When AgYSeS in P2₁, No. 4 is calculated with DFT (r2SCAN) (remark: signs depend on the cell's orientation), the piezo constant e34 is 0.14 C m⁻² and the piezo constant e36 is -0.07 C m⁻².
We ran DFT (r2SCAN) on KSrAsO4·8H2O in I41md (remark: signs depend on the cell's orientation) and found that its piezo constant e15 is 0.00 C m⁻², its piezo constant e31 is -0.05 C m⁻² and its piezo constant e33 is -0.05 C m⁻².
When Lu5Y11O24 in P1 is calculated with DFT (r2SCAN) (remark: signs depend on the cell's orientation), the piezo constant e21 is -0.01 C m⁻², the piezo constant e22 is 0.01 C m⁻², the piezo constant e23 is -0.01 C m⁻², the piezo constant e24 is -0.01 C m⁻², the piezo constant e25 is -0.01 C m⁻² and the piezo constant e26 is 0.00 C m⁻².
When β-copper mercury iodide is calculated with r2SCAN+rVV10 and r2SCAN (remark: signs depend on the cell's orientation), the piezo constant e14 is -0.25 C m⁻² and the piezo constant e36 is -0.26 C m⁻².
We ran r2SCAN+rVV10 and r2SCAN on Al2SeS2 in I41md (remark: signs depend on the cell's orientation) and found that its piezo constant e15 is -0.13 C m⁻², its piezo constant e31 is -0.16 C m⁻² and its piezo constant e33 is 0.08 C m⁻².
We ran r2SCAN+rVV10 and r2SCAN on Cu2InAlTe4 in I-4 (remark: signs depend on the cell's orientation) and found that its piezo constant e14 is 0.01 C m⁻², its piezo constant e15 is 0.01 C m⁻², its piezo constant e31 is -0.01 C m⁻² and its piezo constant e36 is 0.05 C m⁻².
We ran DFT (r2SCAN) on NbTiBiO₆ in P1, No. 1 (remark: signs depend on the cell's orientation) and found that its piezo constant e21 is 0.19 C m⁻², its piezo constant e22 is 1.06 C m⁻², its piezo constant e23 is 0.24 C m⁻², its piezo constant e24 is -0.55 C m⁻², its piezo constant e25 is 0.18 C m⁻² and its piezo constant e26 is -0.09 C m⁻².
We ran DFT (r2SCAN) on ZnCdO₂ in P-4m2, No. 115 (remark: signs depend on the cell's orientation) and found that its piezo constant e15 is -1.04 C m⁻² and its piezo constant e31 is -0.76 C m⁻².
When Cr₄FeMgO₈ in Cm, No. 8 is calculated with r2SCAN+U and HSE06 (remark: signs depend on the cell's orientation), the piezo constant e11 is 0.06 C m⁻², the piezo constant e12 is 0.07 C m⁻², the piezo constant e13 is -0.14 C m⁻², the piezo constant e15 is -0.03 C m⁻², the piezo constant e24 is -0.16 C m⁻² and the piezo constant e26 is -0.23 C m⁻².
When CrGaInF₆ in C2, No. 5 is calculated with r2SCAN+U and HSE06 (remark: signs depend on the cell's orientation), the piezo constant e34 is 0.09 C m⁻² and the piezo constant e36 is 0.10 C m⁻².
When Nb₂ZrZnO₈ in P2, No. 3 is calculated with DFT (r2SCAN) (remark: signs depend on the cell's orientation), the piezo constant e34 is -1.10 C m⁻² and the piezo constant e36 is -0.69 C m⁻².
We ran r2SCAN and HSE06 on Ag₃F₄ in I-42d, No. 122 (remark: signs depend on the cell's orientation) and found that its piezo constant e14 is 0.08 C m⁻² and its piezo constant e36 is 0.14 C m⁻².
We ran DFT (r2SCAN) on Dy2Be2GeO7 in P-421m (remark: signs depend on the cell's orientation) and found that its piezo constant e14 is 0.26 C m⁻² and its piezo constant e36 is 0.21 C m⁻².
When yttrium oxytungstate in P2₁2₁2₁, No. 19 is calculated with DFT (r2SCAN) (remark: signs depend on the cell's orientation), the piezo constant e14 is 0.18 C m⁻², the piezo constant e25 is 0.68 C m⁻² and the piezo constant e36 is -0.10 C m⁻².
When BaBe2Si2O7 in Pmn21 is calculated with DFT (r2SCAN) (remark: signs depend on the cell's orientation), the piezo constant e15 is 0.04 C m⁻², the piezo constant e24 is -0.01 C m⁻², the piezo constant e31 is 0.32 C m⁻², the piezo constant e32 is 0.28 C m⁻² and the piezo constant e33 is 0.77 C m⁻².
We ran DFT (r2SCAN) on CdZnSi2P4 in I-4 (remark: signs depend on the cell's orientation) and found that its piezo constant e14 is 0.08 C m⁻², its piezo constant e15 is 0.01 C m⁻², its piezo constant e31 is 0.00 C m⁻² and its piezo constant e36 is -0.07 C m⁻².
When ZnGaON in Pmc21 is calculated with DFT (r2SCAN) (remark: signs depend on the cell's orientation), the piezo constant e15 is 0.35 C m⁻², the piezo constant e24 is 0.28 C m⁻², the piezo constant e31 is 0.64 C m⁻², the piezo constant e32 is 0.60 C m⁻² and the piezo constant e33 is -0.64 C m⁻².
When Ti₂O₂F₃ in Cc, No. 9 is calculated with r2SCAN+U and HSE06 (remark: signs depend on the cell's orientation), the piezo constant e31 is -0.53 C m⁻², the piezo constant e32 is -0.26 C m⁻², the piezo constant e33 is -0.24 C m⁻² and the piezo constant e35 is 0.35 C m⁻².
We ran DFT (r2SCAN) on Y₄SrBaO₈ in Pmc2₁, No. 26 (remark: signs depend on the cell's orientation) and found that its piezo constant e15 is 0.02 C m⁻², its piezo constant e24 is -0.11 C m⁻², its piezo constant e31 is 0.04 C m⁻², its piezo constant e32 is -0.19 C m⁻² and its piezo constant e33 is 0.24 C m⁻².
We ran DFT (r2SCAN) on GaCuSeS in Cc, No. 9 (remark: signs depend on the cell's orientation) and found that its piezo constant e31 is -0.01 C m⁻², its piezo constant e32 is 0.01 C m⁻², its piezo constant e33 is 0.00 C m⁻² and its piezo constant e35 is 0.01 C m⁻².
When MnZn₂SbO₆ in P1, No. 1 is calculated with r2SCAN+U and HSE06 (remark: signs depend on the cell's orientation), the piezo constant e11 is 0.20 C m⁻², the piezo constant e12 is 0.11 C m⁻², the piezo constant e13 is 0.02 C m⁻², the piezo constant e14 is -0.01 C m⁻², the piezo constant e15 is 0.46 C m⁻² and the piezo constant e16 is 0.16 C m⁻².
We ran DFT (r2SCAN) on lithium zinc phosphate in Pna2₁, No. 33 (remark: signs depend on the cell's orientation) and found that its piezo constant e15 is -0.16 C m⁻², its piezo constant e24 is 0.13 C m⁻², its piezo constant e31 is -0.12 C m⁻², its piezo constant e32 is 0.08 C m⁻² and its piezo constant e33 is -0.03 C m⁻².
We ran r2SCAN+rVV10 and r2SCAN on AgZnGaTe3 in Cm (remark: signs depend on the cell's orientation) and found that its piezo constant e31 is 0.03 C m⁻², its piezo constant e32 is 0.04 C m⁻², its piezo constant e33 is 0.03 C m⁻² and its piezo constant e35 is 0.00 C m⁻².
When AlGaAg₂S₄ in I-4, No. 82 is calculated with DFT (r2SCAN) (remark: signs depend on the cell's orientation), the piezo constant e14 is 0.32 C m⁻², the piezo constant e15 is 0.01 C m⁻², the piezo constant e31 is 0.01 C m⁻² and the piezo constant e36 is 0.15 C m⁻².
We ran DFT (r2SCAN) on 6H-silicon carbide (remark: signs depend on the cell's orientation) and found that its piezo constant e15 is -0.02 C m⁻², its piezo constant e31 is 0.01 C m⁻² and its piezo constant e33 is -0.05 C m⁻². When it is measured, the piezoelectric coefficient e15 is 0.08 C/m² (6H, 300 K) and the piezoelectric coefficient e33 is 0.2 C/m² (6H, 300 K).
We ran DFT (r2SCAN) on Al₂ZnSeS₃ in P1, No. 1 (remark: signs depend on the cell's orientation) and found that its piezo constant e31 is 0.00 C m⁻², its piezo constant e32 is -0.02 C m⁻², its piezo constant e33 is 0.00 C m⁻², its piezo constant e34 is 0.01 C m⁻², its piezo constant e35 is 0.02 C m⁻² and its piezo constant e36 is -0.14 C m⁻².
When Pb₃Mg₃TeO₁₄P₂ in P321, No. 150 is calculated with DFT (r2SCAN) (remark: signs depend on the cell's orientation), the piezo constant e11 is 0.61 C m⁻² and the piezo constant e14 is -0.72 C m⁻².
When V₄NiCuO₁₂ in C2, No. 5 is calculated with r2SCAN+U and HSE06 (remark: signs depend on the cell's orientation), the piezo constant e14 is -0.03 C m⁻², the piezo constant e16 is 0.00 C m⁻², the piezo constant e21 is -0.02 C m⁻², the piezo constant e22 is 0.09 C m⁻², the piezo constant e23 is 0.05 C m⁻² and the piezo constant e25 is -0.03 C m⁻².
We ran DFT (r2SCAN) on defect chalcopyrite zinc gallium selenide (remark: signs depend on the cell's orientation) and found that its piezo constant e14 is 0.05 C m⁻², its piezo constant e15 is 0.02 C m⁻², its piezo constant e31 is 0.01 C m⁻² and its piezo constant e36 is 0.08 C m⁻².
We ran r2SCAN+rVV10 and r2SCAN on Ga3AsTe2Se in Cm (remark: signs depend on the cell's orientation) and found that its piezo constant e31 is 0.05 C m⁻², its piezo constant e32 is 0.15 C m⁻², its piezo constant e33 is 0.10 C m⁻² and its piezo constant e35 is 0.01 C m⁻².
We ran r2SCAN+U and HSE06 on Nb₃FeBi₆O₁₈ in P1, No. 1 (remark: signs depend on the cell's orientation) and found that its piezo constant e21 is -2.97 C m⁻², its piezo constant e22 is -4.11 C m⁻², its piezo constant e23 is -1.71 C m⁻², its piezo constant e24 is -0.61 C m⁻², its piezo constant e25 is -0.10 C m⁻² and its piezo constant e26 is -0.04 C m⁻².
We ran DFT (r2SCAN) on barium nitridoborate in P2₁2₁2₁, No. 19 (remark: signs depend on the cell's orientation) and found that its piezo constant e14 is -0.09 C m⁻², its piezo constant e25 is -0.23 C m⁻² and its piezo constant e36 is -0.22 C m⁻².